First-principles data

r²SCAN+rVV10 gives Ba(In) in InP a nearest-neighbour Ba–P distance, charge state +1 of 2.98 Å, a Δr(Ba) from the lattice site, q = +1 of 1.27 Å, a nearest-neighbour Ba–P distance, charge state 0 of 2.90 Å, a Δr(Ba) from the lattice site, q = 0 of 1.06 Å, a nearest-neighbour Ba–P distance, charge state -1 of 2.91 Å and a Δr(Ba) from the lattice site, q = -1 of 0.96 Å.